Calculated properties

HfGeO₄ in I4₁/amd | LDA | CBM effective mass: 0.45 m_0
ordered PdTeI₁.₅Br₀.₅ in Pm | r²SCAN+D3(BJ) | formation energy: -0.47 eV/atom
In₆P₄SbAs in Cm, ε_biax = -1.5% in the (010) plane | PBEsol | E(ε) − E(0): 4.445 meV per atom | half-trace of the in-plane stress tensor (compression negative): -1.749 GPa
La-Pd-Ni-Al compound La₂Pd₃NiAl₂ in P3m1 | r2SCAN | bulk resistivity at room temperature: 21.8 μΩ-cm
lead lanthanum tin oxide (PbLa₂SnO₆) in R3 | r2SCAN | directionally averaged hole effective mass (harmonic mean): 2.046 m_0 | VRH shear modulus G: 34.51 GPa | Young's modulus (Voigt–Reuss–Hill average): 92.07 GPa | elastic stiffness constant C11: 201.5 GPa | elastic stiffness constant C12: 121.6 GPa
calcium manganese phosphide (CaMn₂P₂) in P3̄m1, +0.75% uniaxial deformation along [0001] | r2SCAN | frequency of the lowest Γ-point optical mode (negative values denote imaginary frequencies): 133.7 cm-1
Ag₂TeF₆ in P3̄1m | DD-RSH-CAM | calculated bandgap energy: 4.96 eV
Rh-Cu compound RhCu in Amm2 | PBEsol+DMFT | largest lasting magnetic moment of any d shell in the paramagnetic regime: 0.239 μB | maximum equal-time d-shell moment: 1.258 μB | quasiparticle mass enhancement factor m*/mb: 1.242